Simulation summary

At the vdW-DF-C09 level, WRuCu (space group I4mm, No. 107) shows a density of states within about 0.2 eV of the Fermi energy of 0.936 states/eV per atom and an average Fermi velocity of 2.186 10⁵ m/s.
At the HSEsol level, Ag2Zn3Al3 (space group R32, No. 155) (remark: doubtful) shows a density of states within about 0.2 eV of the Fermi energy of 0.127 states/eV per atom.